Formula & Symmetry & System & Method & Result & expt. \\
\hline
La4Ga3Si5 & Cm & - & DFT (PBEsol) & volume 21.5 Å³ per atom & - \\
ordered Rb$_{0.5}$K$_{0.5}$AgSe & P$\bar{3}$m1 & - & DFT (r2SCAN) & lowest optical phonon at the zone centre (negative if imaginary) 45.07 cm⁻¹ & - \\
MgZn2SSe2 & Cmc21 & - & PET-OMat-S+D3(BJ) (machine-learned potential) & shear modulus (Hill average) 23.28 GPa; Young's modulus (Hill average) 61.96 GPa; highest zone-centre vibration of the computed cell 352.0 cm⁻¹; Poisson's ratio (Hill average) 0.331; longitudinal speed of sound in a polycrystal 4.667 km/s; transverse speed of sound in a polycrystal 2.345 km/s & - \\
PtFrH & Cmcm & - & B1WC & theoretical band gap 1.43 eV & - \\
Bi$_{3}$Sc$_{4}$Lu$_{2}$Te$_{3}$ & C2/m & - & hybrid DFT (HSE06) & density of states within about 0.4 eV of the Fermi level 0.435 states/eV per atom; energy of mixing from Sc2BiTe and Lu2BiTe in the R-3m structure 3.439 meV/atom & - \\
orthorhombic ZnGeN$_{2}$ & Pna2$_{1}$ & (001) plane strained biaxially by +2.25% & hybrid DFT (HSE06) & theoretical band gap 3.07 eV & unstrained ZnGeN2 (orthorhombic, Pna21): band gap = 3.3 eV (direct) \\
Ca5Te3SSe & Cm & - & SevenNet-0 (machine-learned potential) & bulk modulus 42 GPa & - \\
PtMoO$_{4}$ & I4$_{1}$md & - & DFT (PBEsol) & lowest optical phonon at the zone centre (negative if imaginary) 109.2 cm⁻¹ & - \\